First-principles data

(3-aminopropyl)triethoxysilane adsorbed on bare Ru(0001), 0.63 intact molecules per nm² by r2SCAN+rVV10 → shortest O(adsorbate)-Ru(surface) bond length 2.31 Å, shortest N(adsorbate)-Ru(surface) bond length 2.24 Å, shortest H(adsorbate)-Ru(surface) bond length 1.96 Å, largest C-H bond length change upon adsorption 0.041 Å, largest C-O bond length change upon adsorption 0.028 Å, largest Si-O bond length change upon adsorption 0.020 Å